First-principles data

amorphous Al2O3 with 7.2 F per nm², surface Al atom (bonded to F and 4 O, and to N of the adsorbate; 1.7 Å below the adsorbate-free surface's top heavy atom) beside intact adsorbed HNMe2, coverage 0.90 per nm²; r²SCAN on r²SCAN+rVV10 geometries (remark: one small patch, and a learned potential made the glass; the surface is metastable, as it has a lower form); ground-state QTAIM charge of Al 2.51 e; Al Bader charge (core-hole state, incl. hole charge) 2.93 e